DFT results

When the reaction Ru(EtCp)2 → C14H17Ru* + H* (by C-H scission; Ru(EtCp)2 = bis(ethylcyclopentadienyl)ruthenium) at a full inhibitor layer of butanoic acid (bound by nPrCOOH → C4H7O2* + ½ H2; 6.1 per nm²) on clean Cu(111) (surface cell area 1.48 nm², p = 10 Pa) is calculated with transition-state theory on rev-vdW-DF2//r2SCAN+rVV10 (remark: not checked against measurements; a surface atom is drawn up, over an unknown barrier; from a constrained structure, not a true saddle; the final products' energy is unknown; with estimated vibrations), the log10 of the site-normalized net reaction rate in s⁻¹ at 150 °C, with competing channels neglected is -42.8, the log10 of the site-normalized net reaction rate in s⁻¹ at 250 °C, with competing channels neglected is -34.7 and the log10 of the site-normalized net reaction rate in s⁻¹ at 350 °C, with competing channels neglected is -29.2. When the reaction O-H* + Hf(OiPr)4 → O-Hf(OiPr)3* + iPrOH (Hf(OiPr)4 = tetraisopropoxohafnium) on OH-terminated amorphous HfO2 (6.7 OH nm⁻²) (surface cell area 2.39 nm², p = 10 Pa) is calculated with transition-state theory on r2SCAN+rVV10 (remark: this method missed its lab check on sticking probabilities; one patch of a glass that a learned potential made), the log10 of the site-normalized net reaction rate in s⁻¹ at 150 °C, with competing channels neglected is -0.3, the log10 of the site-normalized net reaction rate in s⁻¹ at 250 °C, with competing channels neglected is 3.0, the log10 of the site-normalized net reaction rate in s⁻¹ at 350 °C, with competing channels neglected is 4.0 and the log10 of the site-normalized net reaction rate in s⁻¹ at 450 °C, with competing channels neglected is 4.0. We ran transition-state theory on r2SCAN+rVV10 on the reaction HfCp(NMe2)3 → Hf(C5H5)(NMe2)2* + NMe2* (HfCp(NMe2)3 = (cyclopentadienyl)tris(dimethylamido)hafnium) at a full inhibitor layer of (dimethylamino)dimethyl(octyl)silane (bound by SiMe2(nOct)(NMe2) → SiC11H26N* + CH3*; 1.3 per nm²) on clean W(110) (surface cell area 1.48 nm², p = 10 Pa) (remark: not checked against measurements; an unconfirmed saddle; the inhibitors move aside, over an unknown barrier; the product can fall back, so it assumes a further step that takes 1 s; with estimated vibrations) and found that its log10 of the site-normalized net reaction rate in s⁻¹ at 150 °C, with competing channels neglected is -27.7, its log10 of the site-normalized net reaction rate in s⁻¹ at 250 °C, with competing channels neglected is -26.3 and its log10 of the site-normalized net reaction rate in s⁻¹ at 350 °C, with competing channels neglected is -25.3. When the reaction MoOCl3* + H2 → MoHCl3(OH)* on amorphous TiO2 with 4.1 OH per nm², carrying the product of O-H* + MoOCl4 → O-MoOCl3* + HCl (1.46 nm² cell, gas at 10 Pa) is calculated with transition-state theory on HSE06-D3(BJ)//r2SCAN+rVV10 (remark: not checked against measurements; one patch of a glass that a learned potential made; the product can fall back, so it assumes a further step that takes 1 s; with estimated vibrations), the log10 of the site-normalized net reaction rate in s⁻¹ at 150 °C, with competing channels neglected is -17.5, the log10 of the site-normalized net reaction rate in s⁻¹ at 250 °C, with competing channels neglected is -15.6, the log10 of the site-normalized net reaction rate in s⁻¹ at 350 °C, with competing channels neglected is -14.7 and the log10 of the site-normalized net reaction rate in s⁻¹ at 450 °C, with competing channels neglected is -14.1. When the reaction Ru(acac)3 → Ru(acac)2* + acac* (Ru(acac)3 = tris(acetylacetonato)ruthenium) at a full inhibitor layer of (dimethylamino)trimethylsilane (bound by SiMe3(NMe2) → SiC5H14N* + ½ H2; 1.9 per nm²), less one molecule per cell, on clean Ru(0001) (surface cell area 1.57 nm², p = 10 Pa) is calculated with transition-state theory on rev-vdW-DF2//r2SCAN+rVV10 (remark: not checked against measurements; the product can fall back, so it assumes a further step that takes 1 s; with estimated vibrations), the log10 of the site-normalized net reaction rate in s⁻¹ at 150 °C, with competing channels neglected is -1.8, the log10 of the site-normalized net reaction rate in s⁻¹ at 250 °C, with competing channels neglected is -2.9 and the log10 of the site-normalized net reaction rate in s⁻¹ at 350 °C, with competing channels neglected is -4.3. When the reaction [C7H5O2]* + Ru(EtCp)2 → EtCp* + [C7H5O2]Ru(EtCp) (Ru(EtCp)2 = bis(ethylcyclopentadienyl)ruthenium) at a full inhibitor layer of benzoic acid (bound by PhCOOH + OH* → C7H5O2* + H2O; 3.4 per nm²) on OH-terminated amorphous SiO2 (4.1 OH nm⁻²) (surface cell area 1.45 nm², p = 10 Pa) is calculated with transition-state theory on r2SCAN+rVV10 (remark: not checked against measurements; from a constrained structure, not a true saddle; one patch of a glass that a learned potential made; the final products' energy is unknown; the slab has a lower form; with estimated vibrations), the log10 of the site-normalized net reaction rate in s⁻¹ at 150 °C, with competing channels neglected is -59.4, the log10 of the site-normalized net reaction rate in s⁻¹ at 250 °C, with competing channels neglected is -48.7 and the log10 of the site-normalized net reaction rate in s⁻¹ at 350 °C, with competing channels neglected is -41.4. We ran transition-state theory on rev-vdW-DF2//r2SCAN+rVV10 on the reaction Co(CO)3(NO) → O* + C3CoNO3* at a full inhibitor layer of butanethiol (bound by BuSH → C4H9S* + ½ H2; 5.6 per nm²) on clean TiN(100) surface (surface cell area 1.78 nm², p = 10 Pa) (remark: not checked against measurements; a higher saddle may lie on the way; an unconfirmed saddle; its electronic state is in doubt; the inhibitors move aside, over an unknown barrier; the reference layer relaxed to a lower form; with estimated vibrations) and found that its log10 of the site-normalized net reaction rate in s⁻¹ at 250 °C, with competing channels neglected is -28.3 and its log10 of the site-normalized net reaction rate in s⁻¹ at 350 °C, with competing channels neglected is -25.8. We ran transition-state theory on optB88-vdW//r2SCAN+rVV10 on the reaction Mo(CO)6 → Mo(CO)5* + CO* at a full inhibitor layer of octylphosphonic acid (bound by OctPO3H2 → PC8H18O3* + ½ H2; 5.9 per nm²) on bare Mo(110) (1.54 nm² cell, gas at 10 Pa) (remark: not checked against measurements; from a constrained structure, not a true saddle; the final products' energy is unknown; the inhibitors move aside, over an unknown barrier; with estimated vibrations) and found that its log10 of the site-normalized net reaction rate in s⁻¹ at 150 °C, with competing channels neglected is -166.1, its log10 of the site-normalized net reaction rate in s⁻¹ at 250 °C, with competing channels neglected is -135.0 and its log10 of the site-normalized net reaction rate in s⁻¹ at 350 °C, with competing channels neglected is -113.9. When the reaction C8H18O3P* + H* → C8H18 + HO3P* at a full inhibitor layer of octylphosphonic acid (bound by OctPO3H2 + NH2* → PC8H18O3* + NH3; 4.3 per nm²) on a-Si3N4 with an areal density of 4.3 per nm² for NH2 and 4.3 per nm² for NH (1.16 nm² supercell) is calculated with transition-state theory on HSE06-D3(BJ)//r2SCAN+rVV10 (remark: r2SCAN+rVV10 missed its lab check on layers' densities and losses; its edge-sharing tetrahedra may be unusually reactive; one patch of a glass that a learned potential made; other bonds change too; the slab has a lower form), the log10 of the site-normalized net reaction rate in s⁻¹ at 150 °C, with competing channels neglected is -21.2, the log10 of the site-normalized net reaction rate in s⁻¹ at 250 °C, with competing channels neglected is -14.5, the log10 of the site-normalized net reaction rate in s⁻¹ at 350 °C, with competing channels neglected is -10.0 and the log10 of the site-normalized net reaction rate in s⁻¹ at 450 °C, with competing channels neglected is -6.7. When the reaction O-H* + MoF6 → O-MoF5* + HF on GaN(0001) with a mixed 3:1 OH:H2O termination, one group on every top Ga atom (surface cell area 1.05 nm², p = 10 Pa) is calculated with transition-state theory on optB88-vdW//r2SCAN+rVV10 (remark: r2SCAN+rVV10 missed its lab check on sticking probabilities; a higher saddle may lie on the way; includes a surface proton's move; the polar slab has an unscreened field; the slab has a lower form), the log10 of the site-normalized net reaction rate in s⁻¹ at 150 °C, with competing channels neglected is 4.2, the log10 of the site-normalized net reaction rate in s⁻¹ at 250 °C, with competing channels neglected is 4.2, the log10 of the site-normalized net reaction rate in s⁻¹ at 350 °C, with competing channels neglected is 4.2 and the log10 of the site-normalized net reaction rate in s⁻¹ at 450 °C, with competing channels neglected is 4.1. We ran transition-state theory on optB88-vdW//r2SCAN+rVV10 on the reaction Ge-H* + HfCl4 → Ge-HfCl3* + HCl on germanium (100) surface, 2×1 dimer reconstruction, with one hydrogen atom on each dimer atom (surface cell area 1.28 nm², p = 10 Pa) (remark: r2SCAN+rVV10 missed its lab check on sticking probabilities; with estimated vibrations) and found that its log10 of the site-normalized net reaction rate in s⁻¹ at 150 °C, with competing channels neglected is -9.8, its log10 of the site-normalized net reaction rate in s⁻¹ at 250 °C, with competing channels neglected is -7.8, its log10 of the site-normalized net reaction rate in s⁻¹ at 350 °C, with competing channels neglected is -6.4 and its log10 of the site-normalized net reaction rate in s⁻¹ at 450 °C, with competing channels neglected is -5.4. When the reaction Hacac → C5H8O2* (in which its C bonds to the surface's N; Hacac = acetylacetone (enol)) on distorted cubic TaN(100), bare (surface cell area 1.54 nm², p = 10 Pa) is calculated with transition-state theory on rev-vdW-DF2//r2SCAN+rVV10 (remark: this method missed its lab check on sticking probabilities; a structure isn't fully relaxed; its electronic state is in doubt; the ideal slab's distortion is peculiar to this cell; the product can fall back, so it assumes a further step that takes 1 s; with estimated vibrations), the log10 of the site-normalized net reaction rate in s⁻¹ at 150 °C, with competing channels neglected is -13.4, the log10 of the site-normalized net reaction rate in s⁻¹ at 250 °C, with competing channels neglected is -10.9, the log10 of the site-normalized net reaction rate in s⁻¹ at 350 °C, with competing channels neglected is -9.1 and the log10 of the site-normalized net reaction rate in s⁻¹ at 450 °C, with competing channels neglected is -7.9. We ran transition-state theory on r2SCAN+rVV10 on the reaction O-[C4H12NSi]* + Hf(NMe2)4 → O-Hf(NMe2)3* + [C4H12NSi]NMe2 (Hf(NMe2)4 = tetrakis(dimethylamido)hafnium) at a full inhibitor layer of bis(dimethylamino)dimethylsilane (bound by SiMe2(NMe2)2 + H* → SiC4H12N* + C2H7N; 2.0 per nm²), less one molecule per cell, on model native oxide of Mo: a-MoO3, 4.1 OH nm⁻² (surface cell area 1.46 nm², p = 10 Pa) (remark: not checked against measurements; a structure isn't fully relaxed; from a constrained structure, not a true saddle; its electronic state is in doubt; may be too low, as electrons probably enter the slab's coarsely sampled conduction band; one patch of a glass that a learned potential made; other bonds change too; the separated products may be too high; with estimated vibrations) and found that its log10 of the site-normalized net reaction rate in s⁻¹ at 150 °C, with competing channels neglected is -11.2, its log10 of the site-normalized net reaction rate in s⁻¹ at 250 °C, with competing channels neglected is -6.5 and its log10 of the site-normalized net reaction rate in s⁻¹ at 350 °C, with competing channels neglected is -3.8. When the reaction O-H* + InMe3 → O-InMe2* + CH4 (InMe3 = trimethylindium) at a full inhibitor layer of aniline (bound by aniline + OH* → C6H6N* + H2O; 4.5 per nm²), less one molecule per cell, on amorphous Al2O3 with 7.2 OH per nm² (1.11 nm² cell, gas at 10 Pa) is calculated with transition-state theory on ωB97M-V//r2SCAN+rVV10 (remark: not checked against measurements; one patch of a glass that a learned potential made; the slab has a lower form; with estimated vibrations), the log10 of the site-normalized net reaction rate in s⁻¹ at 150 °C, with competing channels neglected is -5.8, the log10 of the site-normalized net reaction rate in s⁻¹ at 250 °C, with competing channels neglected is -5.3 and the log10 of the site-normalized net reaction rate in s⁻¹ at 350 °C, with competing channels neglected is -5.0.